According to RPBE//rev-vdW-DF2, the reaction Cu(P(CH3)3)(acac)(g) + 3 Al(CH3)3(g) → CuAl2(s) + Al(acac)(CH3)2(g) + P(CH3)3(g) + 7/16 CH2CCHCCH(g) + 77/16 CH4(g) (acac: acetylacetonate) (remark: this method missed its lab check, putting depositions too far uphill) has an electronic reaction energy of -3.16 eV, a reaction free energy with each gas at 1 bar (200 °C) of -4.34 eV, a reaction free energy with each gas at 1 bar (300 °C) of -4.58 eV and a reaction free energy with each gas at 1 bar (400 °C) of -4.82 eV.
According to r²SCAN+rVV10//rev-vdW-DF2, the reaction SiHI3* → SiHI2* + I* on Si-terminated ZrSi2(021) (axes c < a < b) (remark: not checked against measurements) has a reaction energy (each species adsorbed separately) of -2.04 eV.
According to r²SCAN, an interstitial Na atom in OSG (SiCOH) with two methyl groups per three Si atoms (total cell charge +1, mean over cells of the lowest-energy site) (remark: the glass is a bond-switching model) has a Bader charge of Na of 0.91 e and a net spin moment of 0 μB.
According to scalar-relativistic Hartree-Fock, the O–Au pair (neutral atoms, isolated) (pair energy minus the sum of the isolated-atom energies, lowest state found) (remark: not checked against measurements) has an interaction energy (0.5 Å apart) of 964.7 eV, an interaction energy (0.6 Å apart) of 526.5 eV, an interaction energy (0.7 Å apart) of 296.6 eV, an interaction energy (0.8 Å apart) of 173.8 eV, an interaction energy (0.9 Å apart) of 104.9 eV and an interaction energy (1 Å apart) of 63.95 eV.
At the PBE0-D3(BJ)/SMD//B3LYP-D4 level, aqueous Si–O bond cleavage by H2O, assisted by HF, in the low-k organosilicate model cluster Si(OSiH3)2(CH3)-OSiH3 (direct reaction in 1 M etchant without forming an adduct, 3 extra explicit solvent waters) (remark: this method missed its lab check; the change with temperature is unreliable) shows a log10 of the Eyring rate per bond in s⁻¹ (80 °C, 1 mol/L of etchant) of -4.2.
According to r²SCAN, the perfect screw dislocation in AlP (F-43m) (Burgers vector 1/2⟨110⟩, line along ⟨110⟩, core structure: glide set, reconstructed with a double period, dipole array with cores 19 Å apart) (remark: the same calculation in HSE06 missed its lab check) has a highest filled level above the bulk valence band (with a bulk gap of 1.92 eV) of 0.30 eV and a lowest empty level above the bulk valence band (with a bulk gap of 1.92 eV) of 1.82 eV.
At the r²SCAN+rVV10 level, freestanding monolayer h-BN with C substituted at the B site (remark: a lower bound, as the guest's own compounds aren't counted; not checked against measurements) shows a formation energy when neutral (B-rich, with C from graphite) of 4.47 eV and a formation energy when neutral (N-rich, with C from graphite) of 1.78 eV.
At the r²SCAN level, Si substituting for Mo at the coincidence interface of tetragonal MoSi2(110) with TiN(001) (most stable site, 1.06 nm² per antisite atom, 6:12 coincidence of surface unit cells, 1.7° in-plane rotation, strain in TiN of 2.7% and -3.8%) (remark: an idealized interface, with no sites tried inside the TiN) shows a shortest Si-Si distance from the antisite atom of 2.46 Å, a shortest Si-Mo distance from the antisite atom of 2.75 Å, a shortest Si-Ti distance from the antisite atom of 2.84 Å, a shortest Si-N distance from the antisite atom of 3.19 Å, a Bader charge of the Si antisite atom of -0.30 e and a Voronoi volume of the Si antisite atom of 15.6 Å³.
At the HISS level, an N dangling bond (backed by three Ga) with O in place of the N near the interface of Al2O3 on GaN(0001) (1.2 Å deep in GaN, interface 2, N-face (000-1) GaN/Al2O3) (remark: one site in one model; not checked against measurements) shows a passivation reaction energy (negative if exothermic) exchanging atoms with O2 molecules and N2 molecules (Fermi level at mid-gap of GaN) of -4.19 eV.
According to HSE, substitutional B on the C site in zinc blende carborundum (3C polytype, charge 0, spin 1/2, about C1 symmetry, nucleus: B with 4 Si at 1.92 to 2.02 Å, part of the defect and with the most spin) has a quadrupole coupling eQVzz/h of ¹¹B of 2.27 MHz, a field-gradient asymmetry η of 0.04, a net spin on the atom (in its Voronoi cell) of 0.332 electrons, a net s spin on the atom (in its PAW sphere) of 0.009 electrons and a net p spin on the atom (in its PAW sphere) of 0.189 electrons.
At the LAK on r²SCAN geometries level, a Zn atom (bonded to 4 O; 2.16 Å from the defect) at an O vacancy holding two H (charge 0; as two H on metals; the missing O was bonded to 1 In, 1 Ga and 1 Zn; nearest metals Ga at 1.8 Å, Zn at 2.2 Å, In at 2.3 Å, Zn at 2.8 Å and Ga at 3.6 Å) in amorphous InGaZnO4 (remark: such values missed their lab check; a learned potential made the glass; includes a lasting rearrangement of the glass; the sign means little, as η is near 1) shows a quadrupole coupling C_Q of ⁶⁷Zn of -19.5 MHz.
According to PBE0-D3(BJ), the gas-phase reaction TaEtF4 → TaEtF3 + F has a Ta-F distance to the leaving ligand in the reactant of 1.878 Å, a total Wiberg-Mayer bond order to the leaving ligand of 0.80, a relaxed force constant of the bond that breaks of 436 N/m, a Bader charge on the leaving ligand in the reactant of -0.68 e and an electronic dissociation energy to unrelaxed fragments of 668 kJ/mol.
At the r²SCAN ΔSCF on r²SCAN+rVV10 geometries level, a surface O atom (bonded to H and Si, and to Al of the adsorbate; donating an H bond to Cl; 0.2 Å above the adsorbate-free surface's top heavy atom; one of 2 alike) beside reacted Al2Cl6 (split into 2 × AlCl3 (on O)) on α-cristobalite SiO2(101) with 4.9 single silanols per nm² (coverage 0.61 per nm²) (remark: its lab check passed, but had no case like this; other products may be lower) shows a core-level O 1s binding energy (from the vacuum level of the adsorbate-free surface, calibrated to one measured line) of 539.58 eV, a core-level O 1s binding-energy shift (relative to the substrate's own line) of 1.60 eV, an initial-state part of the O 1s shift (relative to the substrate's own line) of 1.57 eV and a final-state (screening) part of the O 1s shift (relative to the substrate's own line) of 0.03 eV.
According to HSE, an N vacancy in a stack of orthorhombic Hf0.5Zr0.5O2 between TiN(111) electrodes with 5.6 more O per nm² (electrode side of interface 1, 1.1 Å from the interface, 6 Ti neighbours, 6.3×10¹³ /cm²) (remark: one site in one model; run without spin; not checked against measurements) has a formation energy at the electrode's Fermi level (against N2 molecules) of 3.33 eV.
According to RPBE//r²SCAN+rVV10, the etch step *AlBr + *Br → AlBr2(g) (the Al is an adatom, and takes Br from the terrace) on RuAl(110) with 4.0 bromine atoms per square nanometre on the terrace (1.00 nm² supercell) (remark: not checked against measurements; its electronic state is in doubt; other bonds change too; r2SCAN+rVV10's magnetism here may be an artefact) has a reaction energy (to the adsorbed products, before desorption) of -0.04 eV.
At the r²SCAN level, a H interstitial next to substitutional B on the Mg site in magnesia (q = +2) shows a Bader charge of O (mean over 2 atoms 1.7 Å from the defect's centre) of -1.66 e, a Bader charge of O (one atom 1.9 Å from the defect's centre) of -1.52 e, a Bader charge of O (one atom 2.0 Å from the defect's centre) of -1.66 e, a Bader charge of O (mean over 2 atoms 2.3 Å from the defect's centre) of -1.63 e, a Bader charge of Mg (mean over 2 atoms 2.8 Å from the defect's centre) of 1.67 e and a Bader charge of Mg (mean over 3 atoms 3.0 Å from the defect's centre) of 1.67 e.
According to r²SCAN-D4//rev-vdW-DF2, gaseous Nb2Cl6O2 in the saturated vapor over solid NbOCl3 (polymeric chains, space group P-421m, 4 formula units in the primitive cell) (remark: the same calculation in rev-vdW-DF2 missed its lab check on differences between like compounds; melting and decomposition are ignored; the crystal's vibrations may need more k-points) has a mole fraction (at the temperature where the vapor pressure is 1 Torr) of 9.2e-05.
According to r²SCAN, CaPdIn4 (Cmcm) (r2SCAN structure, axes a < c < b) has a product ρλ of resistivity and mean free path (constant mean free path, along a) of 13.2 ×10⁻¹⁶ Ω m², a product ρλ of resistivity and mean free path (constant mean free path, along b) of 20.6 ×10⁻¹⁶ Ω m², a product ρλ of resistivity and mean free path (constant mean free path, along c) of 17.0 ×10⁻¹⁶ Ω m² and a product ρλ of resistivity and mean free path (constant mean free path, from the conductivity's mean over directions) of 16.4 ×10⁻¹⁶ Ω m².
At the r²SCAN+rVV10 on rescaled rev-vdW-DF2 geometries level, migration of the H atom deeper into Ir at its (111) surface (hydrogen at 1.7 atoms per nm², moving from its lowest energy minimum at depths up to 2.15 Å to its lowest at depths of 2.15 to 4.3 Å) shows an overall barrier (without zero-point energy) of 0.37 eV.
According to PBEsol on HSE06 geometries, a vacancy of O in HfO2 (Pca21) (charge -1, spin 1/2, on the O site with 4 Hf at a mean 2.18 Å, about C1 symmetry, nucleus: O with 3 Hf at 2.04 to 2.13 Å, 4.41 Å from the atom with the most spin) (remark: the electron may be partly the host's own) has an isotropic ¹⁷O hyperfine coupling a of -5.11 MHz, an axial ¹⁷O hyperfine coupling b (A∥ = a + 2b) of -1.46 MHz, a quadrupole coupling eQVzz/h of ¹⁷O of 1.27 MHz and a net spin on the atom (in its Voronoi cell) of 0.024 electrons.
At the LAK on r²SCAN geometries level, an O atom (bonded to 4 Zn; 2.76 Å from the defect) at interstitial H (charge -1; as H on metal; nearest metals Zn at 1.7 Å, Zn at 1.8 Å, Ga at 2.5 Å, Zn at 3.1 Å and Ga at 3.3 Å) in amorphous ternary oxide containing gallium and zinc in a mole ratio of 1 to 1 (remark: such values missed their lab check; a learned potential made the glass; usually not the lowest form at this charge) shows a quadrupole coupling C_Q of ¹⁷O of 1.04 MHz.
At the r²SCAN+rVV10 level, the reaction Al-O + HF → Al-F + H-O of one molecule with one Al-O bond in a-HfAl2O5 (product, from one representative scissile bond (1.84 Å) with the attacked Al centre bound to 6 O and the leaving-group O bound to 3 Al at 98° and 105° to the scissile bond) (remark: a learned potential made the glass; other bonds change too; the molecule splits at another bond first; the attacked bond doesn't fully break) shows a Bader charge of the attacked Al of 2.52 e, a Bader charge of the leaving O of -1.50 e, a Bader charge of the molecule's F of -0.85 e and a Bader charge of the transferred H of 0.64 e.
At the ωB97X-D3(BJ) level, the formation of AlH(SiH2CH3)(CH3) from AlH(CH3)2 and SiH2 via gas-phase insertion shows a Hirshfeld charge on the Al in the product of 0.45 e and a Hirshfeld charge on the Si in the product of 0.14 e.
At the DD-PBE0 on HSE06 geometries level, substitutional Zn next to substitutional Ge in elemental silicon (0 charge state, spin-1, near-Cs symmetry) (remark: the ground state is unsure) shows a net spin on all the Ge atoms of 0.22 electrons, a net spin on all the Si atoms of 1.57 electrons and a net spin on all the Zn atoms of 0.21 electrons.
According to r²SCAN+rVV10, the etch step (*Ge)2(*GeH)GeH + H2O(g) → (*Ge)2(*GeH)Ge(OH) + H2(g) (H2O replacing H) on Ge(100)-(2×1), with one H on each dimer atom (1.28 nm² cell) has a zero-point correction to the activation barrier (from the adsorbed state) of -0.11 eV, a zero-point correction to the transition-state energy (relative to the separated reactants) of -0.07 eV, a zero-point correction to the adsorption energy before reaction of 0.04 eV and a zero-point correction to the reaction energy (from the separated reactants to the separated products) of -0.15 eV.
According to r²SCAN+rVV10, wurtzite-structure AlN with 8.33% of its cation sites occupied by Lu ((0001) film, -3% biaxial strain, one Al44Lu4N48 SQS) (remark: not checked against measurements) has a longitudinal sound speed along c at open circuit of 9.96 km/s.
At the r²SCAN with semicore states level, an O atom (bonded to 3 In and 1 Zn at 2.09 to 2.31 Å) in amorphous 10:1:1 indium-gallium-zinc oxide (defect-free quenched configuration #4) (remark: such values missed their lab check; a learned potential made the glass) shows a quadrupole coupling C_Q of ¹⁷O of 3.23 MHz.
According to GGA-PBEsol, the Σ41 (338)[1-10] symmetric tilt grain boundary in bcc Nb (remark: not checked against measurements; may depend on the cell's size) has a work of separation of 4.35 J/m².
According to r²SCAN+rVV10, wurtzite-structure ZnO with 50% of its cation sites occupied by Mg (zero pressure, one Zn24Mg24O48 SQS) (remark: this method missed its lab check) has an optical permittivity perpendicular to c of 3.40 and an optical permittivity along c of 3.47.
According to HSE06 on r²SCAN+rVV10 geometries, monoclinic (P21/c) Hf0.5Zr0.5O2 with Mg on 3.12% of the cation sites and compensating vacancies on 1.56% of the O sites (clamped to the polar phase's (111) plane at -1% biaxial strain, in its own lowest orientation, one quasi-random Zr16Hf15MgO63 cell) (remark: not checked against measurements; the monoclinic phase is strongly distorted) has an energy relative to the polar Pca21 film of 1.7 meV per formula unit.
At the GGA-PBEsol level, Fe_5 cluster supported on a MoS2 monolayer (no chemical reaction with the support) (remark: the same calculation in r2SCAN+rVV10 missed its lab check; rests on an intact structure that is metastable against reacting with the surface; the flat form isn't level) shows an energy of the heaped or upright form less the flat-lying form of -0.98 eV.
At the harmonic transition-state theory on RPBE//rev-vdW-DF2 level, the reaction AlCpI* → AlI* + (Cp)* on Al-terminated Al3Ta(110) shows a log10 of the forward rate constant in s⁻¹ (200 °C) of 5.8, a log10 of the forward rate constant in s⁻¹ (300 °C) of 7.0 and a log10 of the forward rate constant in s⁻¹ (400 °C) of 7.8.